Computed values

Compound	Case	Method	Remark	(0/-1) charge transition level above the VBM of amorphous Hf0.5Zr0.5O2 [eV]	(-1/-2) charge transition level above the VBM of amorphous Hf0.5Zr0.5O2 [eV]
an O vacancy near the interface of amorphous Hf0.5Zr0.5O2 on amorphous SiO2	5.6 Å into the amorphous Hf0.5Zr0.5O2 from interface 1, at a site bonded to 3 Zr	TASK	one site in one model; the glass itself may hold the carrier; not converged with the cell's size; the same calculation in HSE06 missed its lab check	4.12	4.33